{"compound": "beta-GeTe (210)", "method": "r2SCAN+rVV10", "remark": "perhaps lowered by a distortion", "surface formation energy [J/m2]": 0.41}
{"compound": "Nb2Ru6B", "space_group": "Fm-3m", "system": "(100) surface", "method": "r2SCAN", "surface formation energy [J/m2]": 2.98}
{"compound": "cubic ScB12", "method": "r2SCAN", "bulk modulus B_0 [GPa]": 224}
{"compound": "Cd3Cs2Te4", "space_group": "P2/c", "method": "r2SCAN+rVV10", "lattice thermal conductivity along the most conductive direction at 300 K (BTE, r2SCAN) [W/m·K]": 0.60}
{"compound": "W3Te2S4", "space_group": "Fmm2", "method": "r2SCAN", "optical dielectric constant calculated with r2SCAN": 11.55}
{"compound": "Li3Cu", "space_group": "Pnma", "method": "r2SCAN", "net magnetic moment μ [Bohr magnetons per atom]": 0.00}
{"compound": "InY3N4", "space_group": "I4/mmm", "method": "r2SCAN", "effective electron mass m_n* in the direction of lowest mass [m₀]": 0.26, "heaviest principal electron mass [m₀]": 0.55, "vertical energy gap from the conduction band edge to the next band up [eV]": 0.01, "minimum interband spacing to the next-higher band over near-edge electron states [eV]": 0.00, "absolute CBM offset between spin channels [eV]": 0.00, "smallest principal effective mass of holes [m₀]": 0.54}
{"compound": "Cr12GaN6", "space_group": "R-3", "method": "PBEsol", "ρ [g/cm3]": 7.18, "decomposition energy (negative if stable) [meV atom⁻¹]": 71, "N(E_F) [per eV per atom]": 0.88}
{"compound": "HfBi", "space_group": "P4/nmm", "method": "r2SCAN+D4", "net magnetic moment μ [Bohr magnetons per atom]": 0.00}
{"compound": "NF3·3HF", "space_group": "P1", "method": "r2SCAN+rVV10", "cell volume per atom [Å^3/atom]": 10.7}
{"compound": "tetragonal AgTmTe2", "system": "carriers: holes", "method": "PBEsol, with HSE06's band energies", "acoustic-phonon share of the inverse hole mobility 1/μ_h (nearest 5%) [%]": 5, "valence-band DOS mass m*_DOS based on HSE06 band energies [m₀]": 0.40}
{"compound": "Be2Si5N8", "space_group": "P21/m", "method": "r2SCAN", "modulus of rigidity (G) [GPa]": 154, "E-modulus [GPa]": 373}
{"compound": "GaCu2BSe4", "space_group": "I-4", "method": "HSE06", "calculated VBM–CBM gap [eV]": 2.11}
{"compound": "MoNaO2 (10-1)", "space_group": "P-1", "method": "r2SCAN", "surface formation energy [J/m2]": 1.51}
{"compound": "AlSi31C28N4", "space_group": "P-43m", "method": "r2SCAN", "cell volume per atom [Å^3/atom]": 10.2}
{"compound": "AcAs", "space_group": "Fm-3m", "system": "temperature: 300, bands: hse06, carriers: holes, doping: 19", "method": "phonons at Γ and the response to a field (r2SCAN+rVV10)", "static relative permittivity supplied to AMSET": 39.7, "polar phonon effective energy ħω_eff [meV]": 22}
{"compound": "SrCs3SiS4I", "space_group": "C2/c", "method": "Boltzmann equation in r2SCAN", "off-diagonal fraction κ_OD/κ_L at 300 K (BTE, r2SCAN) [%]": 70.51, "highest-to-lowest directional ratio of lattice thermal conductivity κ_l at 300 K obtained by solving the BTE with r2SCAN force constants": 1.48, "300 K lattice thermal conductivity (LTC) in the lowest-κ direction from r2SCAN Boltzmann transport calculations [W/m·K]": 0.16, "average phonon linewidth-to-frequency ratio at 300 K from the Boltzmann transport equation with r2SCAN [%]": 7.90, "orientationally averaged κ_lat at 300 K from r2SCAN [W/m·K]": 0.20}
{"compound": "3R-FeAgO2", "system": "temperature: 300, grain: 50", "method": "r2SCAN+U", "four-phonon contribution to the total scattering rate of heat-carrying phonons at 300 K (BTE, r2SCAN+U) [%]": 17.1, "mean free path at which the normalized cumulative κ_ph reaches 0.5 at 300 K in r²SCAN+U BTE calculations [nm]": 48.9, "r2SCAN+U lattice thermal conductivity at 300 K for a grain size of 50 nm, normalized to the bulk value [%]": 52}
{"compound": "Zr4N3", "space_group": "P4/mmm", "method": "r2SCAN", "ρ [g/cm3]": 6.98, "decomposition energy (negative if stable) [meV atom⁻¹]": 49, "cohesion energy [eV/atom]": 6.96, "N(E_F) [per eV per atom]": 0.65}
{"compound": "VCsN2", "space_group": "Fd-3m", "method": "r2SCAN", "cell volume per atom [Å^3/atom]": 18.0}
{"compound": "Ca2MgC3O9", "space_group": "P-3c1", "method": "Boltzmann equation in r2SCAN", "off-diagonal fraction κ_OD/κ_L at 300 K (BTE, r2SCAN) [%]": 21.00, "highest-to-lowest directional ratio of lattice thermal conductivity κ_l at 300 K obtained by solving the BTE with r2SCAN force constants": 1.07, "300 K lattice thermal conductivity (LTC) in the lowest-κ direction from r2SCAN Boltzmann transport calculations [W/m·K]": 3.07, "average phonon linewidth-to-frequency ratio at 300 K from the Boltzmann transport equation with r2SCAN [%]": 3.00, "orientationally averaged κ_lat at 300 K from r2SCAN [W/m·K]": 3.22}
{"compound": "Pb3MgSe2S2", "space_group": "I4/mmm", "method": "r2SCAN+rVV10", "enthalpy of formation [eV/atom]": -0.82}
{"compound": "CdAg2GeS4", "space_group": "Pna21", "method": "strained cells' levels (r2SCAN, without spin-orbit coupling)", "hole deformation potential [eV]": 2.4}
{"compound": "Cd2AuGaTe4", "space_group": "I-42m", "method": "r2SCAN+rVV10", "bulk modulus B_0 [GPa]": 49}